| Crystal | Symmetry | System | Method | Remark | Formation enthalpy [eV per atom] |
|---|---|---|---|---|---|
| NbWZr2S8 | P3m1 | - | r²SCAN+D3(BJ) | - | -1.33 |
| HfSiGe2O8 | C2/m | - | WC | doubtful: it includes the strain energy of another functional's geometry | -2.35 |
| Ru₂CdP | Cmcm, no. 63 | - | OFR2 | doubtful: it includes the strain energy of another functional's geometry | -0.25 |
| MgCr₄Mo | F4̄3m, no. 216 | - | PET-OMat-S (machine-learned potential) | - | 0.17 |
| BiO₂ | P4₂/mnm, no. 136 | Imma input geometry | MACE-MPA-0 (machine-learned potential) | - | -1.16 |
| Sb₃S₄ | R3̄m, no. 166 | - | r²SCAN+D4 | doubtful: it includes the strain energy of another functional's geometry | -0.18 |
| Eu₂CN₂O₂ | P3̄m1, no. 164 | - | DFT-PBEsol | - | -1.84 |
| TlLaS₂ | R3̄m, no. 166 | - | DFT-r2SCAN | - | -1.76 |
| FeCo2Ir2ZnGa2 | Imma | - | DFT-PBEsol | - | -0.25 |
| FeZrMgGe₂ | C2/m, no. 12 | - | WC | doubtful: it includes the strain energy of another functional's geometry | -0.39 |
| In₆P₂AsSb₃ | P3m1, no. 156 | - | SevenNet-l3i5 (machine-learned potential) | - | -0.14 |
| AlNaS₂ | R3m, no. 160 | - | DFT-r2SCAN | - | -1.29 |